DFT results

crystal  symmetry  system  functional  G [GPa]  modulus of elasticity [GPa]
LaMoN3  R-3c  no spin  DFT (r2SCAN)  55  152
NaCu2VO4  I-42m  no spin  DFT (r2SCAN)  23  65